First-principles data

Calculations on orthorhombic SrBaF2I2 (Imma) with DFT (PBE) yield a mean interatomic distance between strontium and its 4 nearest neighbouring atoms of 2.512 Å.